Calculated properties

| crystal | space group | functional | remark | bulk over shear modulus | longitudinal sound speed [km/s] | transverse sound speed [km/s] | mean sound speed [km/s] | Debye temperature [K] | minimum lattice thermal conductivity [W/(m K)] |
|---|---|---|---|---|---|---|---|---|---|
| AlGaIr2Co2Hf2 | P-4m2, tetragonal | r²SCAN | metallic, and in good metals electrons carry most of the heat | 2.33 | 4.81 | 2.51 | 2.81 | 341 | 0.91 |
| CuSm2RbSe4 | Cmcm, orthorhombic | r2SCAN+rVV10 | - | 1.83 | 3.83 | 2.15 | 2.40 | 238 | 0.50 |
| CaAgSbTe3 | P21/m | r2SCAN+rVV10 | - | 2.36 | 3.14 | 1.63 | 1.83 | 175 | 0.37 |
| TaCu2AgS4 | P-42m, tetragonal | r²SCAN | - | 1.78 | 3.52 | 2.00 | 2.22 | 233 | 0.52 |
| NiFe7 | I4/mmm, tetragonal | r²SCAN | metallic, and in good metals electrons carry most of the heat | 2.16 | 6.17 | 3.30 | 3.69 | 485 | 1.4 |
| C2A | Fmmm, orthorhombic | r²SCAN | - | 1.92 | 8.46 | 4.68 | 5.22 | 691 | 2.0 |
| MoWTe4 | Cm, monoclinic | r2SCAN+rVV10 | - | 1.90 | 2.87 | 1.59 | 1.78 | 178 | 0.38 |
| CrMg2BiO6 | Cmcm, orthorhombic | r2SCAN+U | - | 2.52 | 5.11 | 2.60 | 2.92 | 367 | 1.0 |
| FeVZr | Imma, orthorhombic | r²SCAN | metallic, and in good metals electrons carry most of the heat | 1.87 | 5.47 | 3.05 | 3.40 | 403 | 1.0 |
| Al5InCa4Sr | P-6m2, hexagonal | r²SCAN | metallic, and in good metals electrons carry most of the heat | 1.71 | 5.10 | 2.92 | 3.25 | 325 | 0.69 |
| ScMgSe2 | P-3m1, trigonal | r²SCAN | metallic, and in good metals electrons carry most of the heat | 1.68 | 5.43 | 3.13 | 3.47 | 378 | 0.87 |
| Sc3Hf5N8 | R-3m | r²SCAN | metallic, and in good metals electrons carry most of the heat | 1.36 | 6.99 | 4.26 | 4.71 | 621 | 1.7 |
| AuNiFe2N | P4/mmm, tetragonal | r²SCAN | metallic, and in good metals electrons carry most of the heat | 2.37 | 5.23 | 2.72 | 3.04 | 399 | 1.2 |
| Pd3MnO6 | Cmmm, orthorhombic | r2SCAN+U | - | 2.90 | 6.43 | 3.12 | 3.51 | 468 | 1.4 |
| Sb2Si3O9 | P63/m, hexagonal | r2SCAN+rVV10 | - | 1.17 | 5.09 | 3.22 | 3.54 | 444 | 1.1 |
| La6As3PSe2 | C2/m | r2SCAN+rVV10 | metallic, and in good metals electrons carry most of the heat | 1.71 | 4.70 | 2.70 | 3.00 | 291 | 0.60 |